HAlSO5 (space group C2/c), Pb substituting for Al, 1 in 4 by DD-RSH-CAM → theoretical widest gap near the Fermi level 4.301 eV, theoretical gap between filled and empty levels 3.640 eV, net spin moment of the cell 1 μB, largest spin moment on one atom 0.382 μB
LaAu4AgGa2 (space group R-3m), (11-20) surface, 4.4 Å film by r2SCAN+D4 (remark: doubtful) → density of states within about 0.2 eV of the Fermi level 0.650 states/eV per atom
Ta2S3, (110) film, about 11 Å thick, with V for the outermost Ta by HSE06 → theoretical smallest direct gap 0.243 eV
Ba$_2$Ge$_4$Rh$_5$ (space group Fmmm, #69), neutral rhodium on the germanium site, 33-atom cell by r²SCAN → mean outward shift of the defect site's first shell of neighbours 0.006 Å, largest shift of a host atom 0.389 Å
Ge$_2$Se$_2$SnTe (space group Cmc2$_1$, #36), (110) surface plane, 5.7 Å film by r²SCAN → electron affinity 3.53 eV
α-TeO2 (space group P41212), (100) surface, 7.3 Å film by HSE03 → theoretical band gap 3.99 eV [measured: bulk TeO2 (α, P41212): optical gap = 3.75 eV]
PbC4O4 (space group I41/amd), neutral C vacancy (3-fold site), 36-atom cell, from the pure elements by r²SCAN → defect formation energy 1.72 eV
Mn5Co (space group P-62m) by PBEsol (remark: without LO-TO splitting) → top optical phonon 298 cm⁻¹
ordered K$_{1.5}$Na$_{1.5}$Bi (space group P3m1, #156), (11$\bar{2}$0) surface plane, 8.4 Å film by PBEsol (remark: doubtful) → work function 2.80 eV
H$_6$IrK$_2$Rb (space group Fm$\bar{3}$m, #225), neutral rubidium on the potassium site, 30-atom cell by HSE06 → theoretical widest gap near the Fermi level 4.687 eV, theoretical gap between filled and empty levels 4.687 eV
MgMnZn$_6$ (space group Amm2, #38) by BEEF-vdW → density of states within about 0.2 eV of the Fermi level 0.355 states/eV per atom, spin polarisation near the Fermi level -24.48 %, largest spin moment on one atom 2.937 μB
Co$_3$Ge$_2$Si$_2$ (space group Cm, #8) by r²SCAN (remark: doubtful: the cell and its end members may not have kept one structure) → energy of mixing from Co3Ge4 and Co3Si4 in the C2/m structure 14.64 meV/atom